First-principles data

- amorphous 1:1:4 indium-gallium-zinc oxide, O atom (bonded to 1 Ga and 3 Zn; 3.83 Å from the defect) at interstitial H (charge +1; as a hydroxyl; nearest metals Ga at 2.5 Å, Zn at 2.5 Å, Zn at 2.5 Å, Zn at 2.6 Å and Zn at 2.9 Å): HSE06 on r2SCAN geometries (remark: such values missed their lab check; a learned potential made the glass) quadrupole coupling C_Q of ¹⁷O 2.42 MHz